Calculated properties

According to r²SCAN+rVV10, Al2HfSe5 (P-3m1) has a magnetization M of 0.00 μB per atom. According to r²SCAN+rVV10, GeTa2O7 (P21/c) has a magnetization M of 0.00 μB per atom.